Computed values

Task: estimate the HSE06 on r²SCAN+rVV10 geometries result for a vacancy of O at the 180° domain wall on (010) in polar orthorhombic (Pca21) HfO2 (with the tetragonal pattern kept and the polar layers in register, at -2% biaxial strain across the polar axis, charge +2, defect at (0.25, 0.75, 0.25) of the non-polar parent's cell, 3-fold O site, one defect per 52 Å² of wall, wall moving with oxygen staying in its cation tetrahedron) (remark: not checked against measurements; the periodic cell distorts the wall's potential step; the wall slides freely from some places; uncorrected for its images' field, which can attract the wall).
Answer: overall migration barrier of the domain wall past the defect in the easier direction 0.852 eV and highest overall energy barrier for domain-wall motion past the defect in the harder direction 0.893 eV